Task: estimate the PET-OMat-S (machine-learned potential) result for orthorhombic Pd1 Pt1 Si2 Ti2 [Pmn21] (uniaxial strain ε = +2.4% along [001]).
Answer: V/N 15.1 A^3/atom

Q: What does PET-OMAD-S (machine-learned potential) give for hexagonal In1 Li1 Sn1 [P63/mmc]?
A: The elastic modulus C11 is 46.19 GPa, the elastic modulus C12 is 58.84 GPa, the elastic modulus C13 is 19.32 GPa, the elastic modulus C33 is 77.45 GPa and the elastic modulus C44 is 9.23 GPa.